DFT results

TaNbSe5 (space group I4mm, tetragonal) by DFT-PBEsol => volume 39 Å³ per atom
TaSnS4, freestanding sheet, biaxial in-plane strain ε = +3% by DFT-PBE => work function 5.8 eV
InCo3BiS2 (space group R-3m, rhombohedral), +3% (0001) biaxial strain, out-of-plane dimension fixed by DFT-PBEsol => magnetic moment 0.1 μB per atom
Zn4InScO7 (space group P63/mmc) by DFT (r2SCAN) => electron effective mass 0.25 electron masses
Sc5In2N7 (space group I4/mmm), +2% biaxial strain in the (110) plane, other dimensions held by MACE-MPA-0 (machine-learned potential) => energy relative to the unstrained cell 11.99 meV/atom, mean in-plane stress, positive in tension 7.600 GPa
Zr2Br3Cl5 (space group P1), +2% biaxial strain in the (001) plane by PBE+D3(BJ) => longest distance from Zr to its first shell of neighbours 2.820 Å, strain normal to the (001) plane -1.492 %
TaMoS4 (space group P-6m2, hexagonal), (0001) plane strained biaxially by -1.5% by PBE+D3(BJ) => volume 18 Å³ per atom
Ba2La2MnO6 (space group I4/mmm, tetragonal) by DFT-PBEsol => volume 16 Å³ per atom
Hf3Zr2S5Te5 (space group P3m1, trigonal), (0001) plane strained biaxially by +1% by r2SCAN+D3(BJ) => lattice constant a 3.828 Å, lattice constant c 31.65 Å, density 6.268 g/cm³, mean distance to the nearest neighbour 2.689 Å, shortest distance from Te to its first shell of neighbours 2.853 Å, longest distance from Te to its first shell of neighbours 2.913 Å
Cr2CoGa (space group Fm-3m, cubic) by optB86b-vdW => magnetic moment 1.4 μB per atom
fluorite-type NiSi2 by DFT-PBE (remark: without LO-TO splitting) => highest zone-center phonon 318 cm⁻¹
PbGe5Si10 (space group P1) by DFT-PBEsol (remark: doubtful: the gap is so narrow that the bands may be inverted) => hole mass (harmonic mean over directions) 0.160 m_e